Relaxed structures from a DFT study of Al3Sc (Pm-3m); L12 structure, under a constant hydrostatic tension of 2 GPa, in tension along [111]

They can include metastable forms, forms that only their symmetry keeps from distorting, and reference structures, such as a clean host or a free molecule. Many lattices were held, and may come from another functional.

The crystal (Al3Sc), relaxed in r2SCAN with its tensile strain held at 1% and its other strains free, under a hydrostatic tension of 2 GPa:
{"group": "R-3m", "cell": {"a": 5.808, "c": 7.195}, "sites": [["Al", "9e", 0, 0.5, 0], ["Sc", "3a", 0, 0, 0]]}

The crystal (Al3Sc), relaxed in r2SCAN with its tensile strain held at 2.5% and its other strains free, under a hydrostatic tension of 2 GPa:
{"group": "R-3m", "cell": {"a": 5.797, "c": 7.302}, "sites": [["Al", "9e", 0, 0.5, 0], ["Sc", "3a", 0, 0, 0]]}

The crystal (Al3Sc), relaxed in r2SCAN with its tensile strain held at 5% and its other strains free, under a hydrostatic tension of 2 GPa:
{"group": "R-3m", "cell": {"a": 5.78, "c": 7.48}, "sites": [["Al", "9e", 0, 0.5, 0], ["Sc", "3a", 0, 0, 0]]}

The crystal (Al3Sc), relaxed in r2SCAN with its tensile strain held at 7.5% and its other strains free, under a hydrostatic tension of 2 GPa:
{"group": "R-3m", "cell": {"a": 5.765, "c": 7.658}, "sites": [["Al", "9e", 0, 0.5, 0], ["Sc", "3a", 0, 0, 0]]}

The crystal (Al3Sc), relaxed in r2SCAN with its tensile strain held at 10% and its other strains free, under a hydrostatic tension of 2 GPa:
{"group": "R-3m", "cell": {"a": 5.754, "c": 7.836}, "sites": [["Al", "9e", 0, 0.5, 0], ["Sc", "3a", 0, 0, 0]]}

The crystal (Al3Sc), relaxed in r2SCAN with its tensile strain held at 12.5% and its other strains free, under a hydrostatic tension of 2 GPa:
{"group": "R-3m", "cell": {"a": 5.749, "c": 8.015}, "sites": [["Al", "9e", 0, 0.5, 0], ["Sc", "3a", 0, 0, 0]]}

The crystal (Al3Sc), relaxed in r2SCAN with its tensile strain held at 15% and its other strains free, under a hydrostatic tension of 2 GPa:
{"group": "R-3m", "cell": {"a": 5.743, "c": 8.193}, "sites": [["Al", "9e", 0, 0.5, 0], ["Sc", "3a", 0, 0, 0]]}

The crystal (Al3Sc), relaxed in r2SCAN with its tensile strain held at 20% and its other strains free, under a hydrostatic tension of 2 GPa:
{"group": "R-3m", "cell": {"a": 5.73, "c": 8.549}, "sites": [["Al", "9e", 0, 0.5, 0], ["Sc", "3a", 0, 0, 0]]}

The crystal (Al3Sc), relaxed in r2SCAN with its tensile strain held at 22.5% and its other strains free, under a hydrostatic tension of 2 GPa:
{"group": "R-3m", "cell": {"a": 5.722, "c": 8.727}, "sites": [["Al", "9e", 0, 0.5, 0], ["Sc", "3a", 0, 0, 0]]}

The crystal (Al3Sc), relaxed in r2SCAN with its tensile strain held at 17.5% and its other strains free, under a hydrostatic tension of 2 GPa:
{"group": "R-3m", "cell": {"a": 5.735, "c": 8.371}, "sites": [["Al", "9e", 0, 0.5, 0], ["Sc", "3a", 0, 0, 0]]}

The crystal (Al3Sc), relaxed in PBEsol with its tensile strain held at 1% and its other strains free, under a hydrostatic tension of 2 GPa:
{"group": "R-3m", "cell": {"a": 5.795, "c": 7.179}, "sites": [["Al", "9e", 0, 0.5, 0], ["Sc", "3a", 0, 0, 0]]}

The crystal (Al3Sc), relaxed in PBEsol with its tensile strain held at 2.5% and its other strains free, under a hydrostatic tension of 2 GPa:
{"group": "R-3m", "cell": {"a": 5.783, "c": 7.286}, "sites": [["Al", "9e", 0, 0.5, 0], ["Sc", "3a", 0, 0, 0]]}

The crystal (Al3Sc), relaxed in PBEsol with its tensile strain held at 5% and its other strains free, under a hydrostatic tension of 2 GPa:
{"group": "R-3m", "cell": {"a": 5.765, "c": 7.464}, "sites": [["Al", "9e", 0, 0.5, 0], ["Sc", "3a", 0, 0, 0]]}

The crystal (Al3Sc), relaxed in PBEsol with its tensile strain held at 7.5% and its other strains free, under a hydrostatic tension of 2 GPa:
{"group": "R-3m", "cell": {"a": 5.75, "c": 7.641}, "sites": [["Al", "9e", 0, 0.5, 0], ["Sc", "3a", 0, 0, 0]]}

The crystal (Al3Sc), relaxed in PBEsol with its tensile strain held at 10% and its other strains free, under a hydrostatic tension of 2 GPa:
{"group": "R-3m", "cell": {"a": 5.739, "c": 7.819}, "sites": [["Al", "9e", 0, 0.5, 0], ["Sc", "3a", 0, 0, 0]]}

The crystal (Al3Sc), relaxed in PBEsol with its tensile strain held at 12.5% and its other strains free, under a hydrostatic tension of 2 GPa:
{"group": "R-3m", "cell": {"a": 5.734, "c": 7.997}, "sites": [["Al", "9e", 0, 0.5, 0], ["Sc", "3a", 0, 0, 0]]}

The crystal (Al3Sc), relaxed in PBEsol with its tensile strain held at 15% and its other strains free, under a hydrostatic tension of 2 GPa:
{"group": "R-3m", "cell": {"a": 5.728, "c": 8.174}, "sites": [["Al", "9e", 0, 0.5, 0], ["Sc", "3a", 0, 0, 0]]}

The crystal (Al3Sc), relaxed in PBEsol with its tensile strain held at 17.5% and its other strains free, under a hydrostatic tension of 2 GPa:
{"group": "R-3m", "cell": {"a": 5.72, "c": 8.352}, "sites": [["Al", "9e", 0, 0.5, 0], ["Sc", "3a", 0, 0, 0]]}

The crystal (Al3Sc), relaxed in PBEsol with its tensile strain held at 22.5% and its other strains free, under a hydrostatic tension of 2 GPa:
{"group": "R-3m", "cell": {"a": 5.708, "c": 8.708}, "sites": [["Al", "9e", 0, 0.5, 0], ["Sc", "3a", 0, 0, 0]]}

The crystal (Al3Sc), relaxed in PBEsol with its tensile strain held at 25% and its other strains free, under a hydrostatic tension of 2 GPa:
{"group": "R-3m", "cell": {"a": 5.707, "c": 8.885}, "sites": [["Al", "9e", 0, 0.5, 0], ["Sc", "3a", 0, 0, 0]]}

The crystal (Al3Sc), relaxed in PBEsol with its tensile strain held at 27.5% and its other strains free, under a hydrostatic tension of 2 GPa:
{"group": "R-3m", "cell": {"a": 5.705, "c": 9.063}, "sites": [["Al", "9e", 0, 0.5, 0], ["Sc", "3a", 0, 0, 0]]}

The crystal (Al3Sc), relaxed in PBEsol with its tensile strain held at 30% and its other strains free, under a hydrostatic tension of 2 GPa:
{"group": "R-3m", "cell": {"a": 5.705, "c": 9.241}, "sites": [["Al", "9e", 0, 0.5, 0], ["Sc", "3a", 0, 0, 0]]}

The crystal (Al3Sc), relaxed in PBEsol with its tensile strain held at 32.5% and its other strains free, under a hydrostatic tension of 2 GPa:
{"group": "R-3m", "cell": {"a": 5.705, "c": 9.418}, "sites": [["Al", "9e", 0, 0.5, 0], ["Sc", "3a", 0, 0, 0]]}

The crystal (Al3Sc), relaxed in PBEsol with its tensile strain held at 20% and its other strains free, under a hydrostatic tension of 2 GPa:
{"group": "R-3m", "cell": {"a": 5.714, "c": 8.53}, "sites": [["Al", "9e", 0, 0.5, 0], ["Sc", "3a", 0, 0, 0]]}

The crystal (Al3Sc), relaxed in RPBE with its tensile strain held at 1% and its other strains free, under a hydrostatic tension of 2 GPa:
{"group": "R-3m", "cell": {"a": 5.889, "c": 7.296}, "sites": [["Al", "9e", 0, 0.5, 0], ["Sc", "3a", 0, 0, 0]]}

The crystal (Al3Sc), relaxed in RPBE with its tensile strain held at 2.5% and its other strains free, under a hydrostatic tension of 2 GPa:
{"group": "R-3m", "cell": {"a": 5.876, "c": 7.405}, "sites": [["Al", "9e", 0, 0.5, 0], ["Sc", "3a", 0, 0, 0]]}

The crystal (Al3Sc), relaxed in RPBE with its tensile strain held at 5% and its other strains free, under a hydrostatic tension of 2 GPa:
{"group": "R-3m", "cell": {"a": 5.857, "c": 7.585}, "sites": [["Al", "9e", 0, 0.5, 0], ["Sc", "3a", 0, 0, 0]]}

The crystal (Al3Sc), relaxed in RPBE with its tensile strain held at 7.5% and its other strains free, under a hydrostatic tension of 2 GPa:
{"group": "R-3m", "cell": {"a": 5.84, "c": 7.766}, "sites": [["Al", "9e", 0, 0.5, 0], ["Sc", "3a", 0, 0, 0]]}

The crystal (Al3Sc), relaxed in RPBE with its tensile strain held at 10% and its other strains free, under a hydrostatic tension of 2 GPa:
{"group": "R-3m", "cell": {"a": 5.829, "c": 7.947}, "sites": [["Al", "9e", 0, 0.5, 0], ["Sc", "3a", 0, 0, 0]]}

The crystal (Al3Sc), relaxed in RPBE with its tensile strain held at 12.5% and its other strains free, under a hydrostatic tension of 2 GPa:
{"group": "R-3m", "cell": {"a": 5.822, "c": 8.127}, "sites": [["Al", "9e", 0, 0.5, 0], ["Sc", "3a", 0, 0, 0]]}

The crystal (Al3Sc), relaxed in RPBE with its tensile strain held at 15% and its other strains free, under a hydrostatic tension of 2 GPa:
{"group": "R-3m", "cell": {"a": 5.814, "c": 8.308}, "sites": [["Al", "9e", 0, 0.5, 0], ["Sc", "3a", 0, 0, 0]]}

The crystal (Al3Sc), relaxed in RPBE with its tensile strain held at 17.5% and its other strains free, under a hydrostatic tension of 2 GPa:
{"group": "R-3m", "cell": {"a": 5.806, "c": 8.488}, "sites": [["Al", "9e", 0, 0.5, 0], ["Sc", "3a", 0, 0, 0]]}

The crystal (Al3Sc), relaxed in RPBE with its tensile strain held at 22.5% and its other strains free, under a hydrostatic tension of 2 GPa:
{"group": "R-3m", "cell": {"a": 5.794, "c": 8.85}, "sites": [["Al", "9e", 0, 0.5, 0], ["Sc", "3a", 0, 0, 0]]}

The crystal (Al3Sc), relaxed in RPBE with its tensile strain held at 25% and its other strains free, under a hydrostatic tension of 2 GPa:
{"group": "R-3m", "cell": {"a": 5.79, "c": 9.03}, "sites": [["Al", "9e", 0, 0.5, 0], ["Sc", "3a", 0, 0, 0]]}

The crystal (Al3Sc), relaxed in RPBE with its tensile strain held at 27.5% and its other strains free, under a hydrostatic tension of 2 GPa:
{"group": "R-3m", "cell": {"a": 5.788, "c": 9.211}, "sites": [["Al", "9e", 0, 0.5, 0], ["Sc", "3a", 0, 0, 0]]}

The crystal (Al3Sc), relaxed in RPBE with its tensile strain held at 30% and its other strains free, under a hydrostatic tension of 2 GPa:
{"group": "R-3m", "cell": {"a": 5.789, "c": 9.392}, "sites": [["Al", "9e", 0, 0.5, 0], ["Sc", "3a", 0, 0, 0]]}

The crystal (Al3Sc), relaxed in RPBE with its tensile strain held at 32.5% and its other strains free, under a hydrostatic tension of 2 GPa:
{"group": "R-3m", "cell": {"a": 5.788, "c": 9.572}, "sites": [["Al", "9e", 0, 0.5, 0], ["Sc", "3a", 0, 0, 0]]}

The crystal (Al3Sc), relaxed in RPBE with its tensile strain held at 20% and its other strains free, under a hydrostatic tension of 2 GPa:
{"group": "R-3m", "cell": {"a": 5.8, "c": 8.669}, "sites": [["Al", "9e", 0, 0.5, 0], ["Sc", "3a", 0, 0, 0]]}
